{"formula": "bixbyite In2O3", "sg": "Ia-3, cubic", "case": "defect pair of a vacancy on the O sublattice and In-site Mg, charge +2, spin 1/2, on the In site with 6 O at a mean 2.19 Å, about C1 symmetry, nucleus: In with 6 O at 2.11 to 2.27 Å, 2.27 Å from the atom with the most spin", "xc": "r2SCAN on HSE06 geometries", "e²Qq/h of ¹¹⁵In [MHz]": 154, "net spin within the atom's Voronoi cell [electrons]": -0.005}
{"formula": "InGaZnO4", "sg": "P2/m, monoclinic", "case": "defect pair of a vacancy on the In sublattice and O-site N, Ga and Zn ordered in rows, charge 0, spin 1, on the In site with 6 O at a mean 2.19 Å and the O site with 1 Ga and 3 In at a mean 2.15 Å, about C1 symmetry, nucleus: In with 5 O at 2.09 to 2.26 Å and 1 N at 2.45 Å, 2.45 Å from the atom with the most spin", "xc": "DD-PBE0 on HSE06 geometries", "e²Qq/h of ¹¹⁵In [MHz]": 216, "net spin within the atom's Voronoi cell [electrons]": 0.034}